DFT results

Compound	Space group	System	Theory	Remark	Result
AlRh	Pm3̄m, No. 221	unsupported Ø 1.33 nm nanowire with [111] axial orientation, made, 54-atom Al₂₇Rh₂₇ repeat unit, axial transport at 300 K	RPBE on rescaled r2SCAN geometries	not checked against measurements	ballistic conductance (Fermi level shifted by -0.2 eV) 5.29 G₀; ballistic conductance (Fermi level shifted by -0.1 eV) 5.03 G₀; ballistic conductance (Fermi level shifted by +0.1 eV) 6.82 G₀; ballistic conductance (Fermi level shifted by +0.2 eV) 4.26 G₀
the gas-phase dissociative ionization e⁻ + Sn(OMe)4 → Sn(OMe)3⁺ + OCH3 + 2 e⁻	-	-	ωB97M-V//ωB97X-D3(BJ)	not checked against measurements	thermochemical threshold energy at 0 K 10.67 eV